Calculated properties

[r2SCAN] Cu2Sb-type MnAlGe (P4/nmm): spin polarization of the current (negative for minority spin) = 43 %, smallest unscreened plasma frequency for any polarisation direction = 3.54 eV, ħω_p (largest principal component) = 3.65 eV, ρ0λ = 20.0 10⁻¹⁶ Ω m², ρλ figure of merit along the optimum axis = 18.8 10⁻¹⁶ Ω m², resistivity times electron mean free path along the axis where the product is largest = 20.7 10⁻¹⁶ Ω m²
[r2SCAN] Co2FeAl (Fm-3m): spin polarization of the current (negative for minority spin) = 99 %, smallest unscreened plasma frequency for any polarisation direction = 5.71 eV, ħω_p (largest principal component) = 5.71 eV, ρ0λ = 12.9 10⁻¹⁶ Ω m², ρλ figure of merit along the optimum axis = 12.9 10⁻¹⁶ Ω m², resistivity times electron mean free path along the axis where the product is largest = 12.9 10⁻¹⁶ Ω m²